According to r2SCAN meta-GGA, thortveitite-type yttrium disilicate (+2.25% shear strain between [010] and [100]) (remark: doubtful: the differences between the cells may be largely numerical noise or rounding) has a hole mass (harmonic mean over directions) of 2.696 m_e.
According to r2SCAN meta-GGA, TlGeI3 (R3m) (+1.6% uniaxial strain along [0001], other dimensions held) has a hole mass (harmonic mean over directions) of 0.224 m_e, an energy relative to the unstrained cell of 0.155 meV/atom and a uniaxial stress, positive in tension of 0.142 GPa.
According to DFT-LDA, lithium chromate (Cmcm) has a hole mass (harmonic mean over directions) of 1.898 m_e.
At the DFT (PBE) level, aluminum tantalate (Pbcn) (-3% biaxial strain in the (100) plane, other dimensions held) (remark: doubtful: the k-points may have missed a band edge, or a crossing of bands) shows a hole mass (harmonic mean over directions) of 1.454 m_e.